α-GaN, complex formed by phosphorus on the nitrogen site and calcium on the gallium site, spin-polarized, total moment 0 μB at charge state +1 and 1 μB at charge state 0, not the lowest-energy structure but a metastable one at charge state +1 by HSE06 (remark: it has rearranged away from the named sites; one vibration describes it poorly; such values missed their lab check) => effective mode energy in charge state +1, one-dimensional +1/0 configuration coordinate 34 meV, mean number of phonons emitted (Huang–Rhys factor) on relaxing in charge state 0 from the charge +1 geometry 100, effective mode energy in charge state 0, one-dimensional +1/0 configuration coordinate 25 meV
ordered Hf₀.₅Zr₀.₅O₂ (Pc), germanium on the hafnium site, total magnetic moment 1 μB for q = +1 and 0 μB for q = 0 by DD-r²SCAN (remark: such values missed their lab check) => effective mode energy in charge state +1, one-dimensional +1/0 configuration coordinate 28 meV, Franck–Condon relaxation energy in charge state 0 after a vertical transition from charge state +1 1.52 eV, mean number of phonons emitted (Huang–Rhys factor) on relaxing in charge state 0 from the charge +1 geometry 45, effective mode energy in charge state 0, one-dimensional +1/0 configuration coordinate 29 meV, full width at half maximum of the emission band at 0 K for electron capture at charge +1 0.56 eV